Task: estimate the HSE06 + a hydrogenic model with r2SCAN's band mass result for the Na interstitial (Na_i) in 2H-MoS2 (remark: a lower state may be missing; this method missed its lab check).
Answer: transition level above valence band (+1/0) 1.36 eV and transition level below conduction band (+1/0) 0.09 eV

Q: What does HSE06 on r2SCAN geometries give for Ba dissolved interstitially in a-SiCN:H with 39% H (mean over cells' lowest sites) (remark: not checked against measurements; the glass is a bond-switching model)?
A: The transition level above valence band (+2/0) is 2.14 eV.

Task: estimate the dielectric-dependent range-separated hybrid r2SCAN result for the S-on-W substitutional defect in unsupported monolayer 2H-WS2 subjected to 2% equibiaxial compression (remark: an unsure charge correction; a charge is only barely stable; such values missed their lab check).
Answer: transition level above valence band (-1/-2) 3.05 eV, transition level below conduction band (-1/-2) 0.07 eV and transition level relative to the vacuum level (-1/-2) -3.31 eV

Q: What does HSE06 + a hydrogenic model with r2SCAN's band mass give for the Mg interstitial (Mg_i) in zincblende AlP (remark: a lower state may be missing; this method missed its lab check)?
A: The transition level above valence band (+2/+1) is 2.08 eV, the transition level below conduction band (+2/+1) is 0.20 eV, the transition level above valence band (+1/0) is 2.23 eV and the transition level below conduction band (+1/0) is 0.05 eV.

Q: What does r2SCAN+rVV10 + SOC give for a vacancy of Mo in free-standing monolayer MoSi2N4 (remark: such values missed their lab check)?
A: The transition level above valence band (0/-1) is 0.96 eV, the transition level below conduction band (0/-1) is 0.95 eV, the transition level relative to the vacuum level (0/-1) is -4.52 eV, the transition level above valence band (-1/-2) is 1.85 eV, the transition level below conduction band (-1/-2) is 0.06 eV and the transition level relative to the vacuum level (-1/-2) is -3.63 eV.

Task: estimate the HSE06 on r2SCAN geometries result for an extra Ru atom in organosilicate glass (SiCOH) with CH2 as a quarter of its bridges (mean over cells' lowest sites) (remark: not checked against measurements; the glass is a bond-switching model).
Answer: transition level above valence band (+2/+1) 0.85 eV, transition level above valence band (+1/0) 2.83 eV and transition level above valence band (0/-1) 4.57 eV

Task: estimate the G0W0@r2SCAN + r2SCAN+rVV10 relaxation energies result for Y on Zn's site in ZnTe [F-43m] (remark: the carriers may be the host's own; spin-orbit coupling matters here, and is left out; less sure for a partly filled d or f shell; not converged with the cell's size; not checked against measurements).
Answer: transition level above valence band (+1/-1) 2.33 eV

Q: What does r2SCAN+rVV10 with HSE06 band edges + a hydrogenic model with r2SCAN's band mass give for interstitial Cu in zinc-blende InAs [F-43m] (remark: a lower state may be missing; spin-orbit coupling matters here, and is left out; less sure for a partly filled d or f shell; this method missed its lab check)?
A: The transition level above valence band (+1/0) is 0.42 eV and the transition level below conduction band (+1/0) is 0.00 eV.

Task: estimate the HSE06 result for antisite As on the Ga sublattice (As_Ga) in cubic GaAs (net spin 0 μB at charge +2 and 1 μB at charge +1).
Answer: transition level above valence band (+2/+1) 0.49 eV and transition level below conduction band (+2/+1) 0.86 eV

Q: What does r2SCAN+rVV10 with HSE06 band edges give for Al replacing Mo (Al_Mo) in 2H-MoTe2 [P63/mmc] (remark: a charge may not be stable; this method missed its lab check)?
A: The transition level above valence band (0/-1) is 0.49 eV, the transition level below conduction band (0/-1) is 0.70 eV, the transition level above valence band (-1/-2) is 0.96 eV and the transition level below conduction band (-1/-2) is 0.23 eV.

Task: estimate the r2SCAN+rVV10 result for B-site Al substitutional in a freestanding hexagonal BN sheet (remark: such values missed their lab check).
Answer: transition level above valence band (0/-1) 4.06 eV and transition level relative to the vacuum level (0/-1) -1.98 eV

Task: estimate the HSE06 result for H on N's site in GaAl7N8 [Cm] (an ordered alloy, on the 4b site with 3 Al + 1 Ga neighbours at a mean 1.90 Å) (remark: a charge may not be stable; the host's gap may be too narrow).
Answer: transition level above valence band (-1/-2) 5.04 eV and transition level below conduction band (-1/-2) 0.19 eV

Task: estimate the r2SCAN result for the Fe interstitial (Fe_i) in c-Si (in its lowest form at each charge).
Answer: transition level above valence band (+1/0) 0.14 eV, pressure coefficient of the transition level's height above the valence band (+1/0) -22 meV/GPa and pressure coefficient of the transition level's depth below the conduction band (+1/0) 4 meV/GPa
In experiments on Si (Fd-3m), the defect level above the valence band is 0.4 eV (single crystal, for Fe, interstitial, donor).

Task: estimate the HISS result for Co replacing Si (Co_Si) in 4H-SiC (on the hexagonal site of Si, net spin 3 μB at charge 0 and 4 μB at charge -1, in a metastable form at charge 0) (remark: the spin is unsure; this method missed its lab check).
Answer: transition level above valence band (0/-1) 0.99 eV and transition level below conduction band (0/-1) 2.69 eV

Task: estimate the r2SCAN with HSE06 band edges result for Na on B's site in cubic BAs [F-43m] (remark: not converged with the cell's size; may be too deep).
Answer: transition level above valence band (+1/0) 0.47 eV and transition level below conduction band (+1/0) 1.36 eV

Task: estimate the HISS result for the B interstitial (B_i) in monoclinic HfO2 [P21/c] (net spin 1 μB at charge -2 and 0 μB at charge -3, in a metastable form at charge -2) (remark: one charge is never the lowest (negative U); this method missed its lab check).
Answer: transition level above valence band (-2/-3) 5.21 eV and transition level below conduction band (-2/-3) 1.37 eV

Q: What does G0W0@r2SCAN + r2SCAN relaxation energies give for Pt replacing Zr (Pt_Zr) in ferroelectric orthorhombic ZrO2 (remark: spin-orbit coupling matters here, and is left out; less sure for a partly filled d or f shell; a charge may not be stable; the host's gap may be too narrow; a doubtful quasiparticle; not converged with the cell's size; not checked against measurements)?
A: The transition level above valence band (-1/-2) is 2.89 eV.

Task: estimate the HSE06 result for P replacing O (P_O) in alpha-Al2O3 [R-3c] (net spin 1 μB at charge +2 and 0 μB at charge +1, in a metastable form at charge +1) (remark: one charge is never the lowest (negative U)).
Answer: transition level above valence band (+2/+1) 2.77 eV and transition level below conduction band (+2/+1) 5.34 eV

Task: estimate the r2SCAN+rVV10 + SOC result for Sn_Se in free-standing monolayer 1T-SnSe2 (remark: such values missed their lab check).
Answer: transition level above valence band (+1/0) 0.54 eV, transition level below conduction band (+1/0) 0.54 eV and transition level relative to the vacuum level (+1/0) -5.76 eV

Q: What does DD-r2SCAN give for Cu on Hf's site in HfZrO4 [Pc] (net spin 2 μB at charge -1 and 1 μB at charge -2)?
A: The transition level above valence band (-1/-2) is 1.84 eV and the transition level below conduction band (-1/-2) is 4.49 eV.

Task: estimate the HISS result for Mg on Zn's site next to a vacancy of O in InGaZnO4 [P2/m] (with its cations ordered, on the O site with 3 In + 1 Zn neighbours at a mean 2.12 Å, net spin 1 μB at charge +1 and 0 μB at charge 0, in a metastable form at charge 0) (remark: one charge is never the lowest (negative U); the pair isn't bound at some charges; this method missed its lab check).
Answer: transition level above valence band (+1/0) 3.24 eV and transition level below conduction band (+1/0) 0.80 eV

Task: estimate the DD-RSH-CAM result for the F interstitial (F_i) in In4AsP3 [P-43m] (an ordered alloy) (remark: a lower state may be missing; this method missed its lab check).
Answer: transition level above valence band (+1/-1) 0.22 eV and transition level below conduction band (+1/-1) 0.95 eV

Task: estimate the HSE06 result for the N interstitial (N_i) in β-Ga2O3 [C2/m] (in its lowest form at each charge) (remark: not checked against measurements).
Answer: transition level above valence band (0/-1) 2.74 eV, pressure coefficient of the transition level's height above the valence band (0/-1) -11 meV/GPa and pressure coefficient of the transition level's depth below the conduction band (0/-1) 57 meV/GPa

Q: What does r2SCAN give for interstitial Rh in amorphous SiO2 (mean over cells' lowest sites) (remark: not checked against measurements; a learned potential made the glass)?
A: The transition level above valence band (+2/+1) is 0.68 eV, the transition level above valence band (+1/0) is 3.35 eV and the transition level above valence band (0/-1) is 4.49 eV.